Calculated properties

We ran DFT (PBEsol) on monoclinic Mn5Fe5B4Si2 [No. 8] (-2% biaxial strain in the (001) plane) and found that its D(E) averaged from about 0.4 eV below to about 0.4 eV above EF is 0.894 states/eV per atom, its spin polarization near EF is -5.21 %, its maximum atom-resolved spin moment is 1.669 μB, its elastic strain energy is 9.775 meV atom⁻¹ and its ⟨σ∥⟩ (tension positive) is -8.094 GPa.